InGeSb2 [R-3m] by OFR2 -> average volume per atom 26 Å^3/atom
wurtzite GaAs [P63mc], +2.25% shear strain between [0001] and [11-20] by GFN1-xTB (tight binding) -> energy difference ΔE with respect to the unstrained lattice 0.814 meV per atom, τ<sub>shear</sub> 0.517 GPa
Rb<sub>2</sub>CaCl<sub>2</sub>I<sub>2</sub> [I4/mmm, no. 139], at 4.5 GPa by DFT (PBEsol) -> lowest optical phonon frequency at Γ (imaginary shown as negative) 37.19 cm⁻¹, average ε<sub>∞</sub> 3.423, static refractive index n(0) averaged over directions 1.850, Δn (n<sub>e</sub> − n<sub>o</sub>) 0.058
Zr<sub>3</sub>Au [P4/mmm, no. 123] by DFT (r2SCAN) -> c<sub>13</sub> 100.0 GPa, c<sub>33</sub> 140.6 GPa, c<sub>44</sub> 69.62 GPa, Poisson's ratio (Hill) 0.324, polycrystalline longitudinal sound velocity 4.388 km s⁻¹, transverse wave speed c<sub>T</sub> in a polycrystalline solid 2.239 km s⁻¹
Mo<sub>2</sub>NiGa [F-43m, no. 216] by HSEsol -> computed energy gap 0.0 eV
Al<sub>2</sub>Sn<sub>2</sub>Se<sub>3</sub>S [Fmm2, no. 42], -4.5% uniaxial strain along [010] by DFT (r2SCAN) -> average volume per atom 25 Å^3/atom
Cd<sub>2</sub>B [P-3m1, no. 164] by SCAN+rVV10 -> formation energy from the elements 0.3 eV atom⁻¹
NaZnIrH<sub>6</sub> [F-43m, no. 216] by MACE-MPA-0 (machine-learned potential) -> formation energy from the elements -0.2 eV atom⁻¹